Simulation summary

| Crystal | Symmetry | Theory | Calculated Eg [eV] |
|---|---|---|---|
| MnPS4 | P-1, #2 | r2SCAN+rVV10 | 0.7 |
| CsAl2Cl7 | C2, #5 | r2SCAN+rVV10 | 6.0 |
| LiSc2SbO6 | P21/c, #14 | HSE06 hybrid DFT | 5.6 |
| BaRhPdAs2 | I-4m2, #119 | r2SCAN meta-GGA | 0.0 |
| PbLuCuS3 | Cmcm, #63 | DD-r2SCANH with spin-orbit coupling | 2.0 |
| CdNi2O3 | P-3m1 | r2SCAN+U | 1.6 |
| GdPd2Pb | Fm-3m, #225 | DFT (PBE) | 0.0 |
| Rb2RuSF4 | P4/mmm, #123 | HSE06+D3 | 0.0 |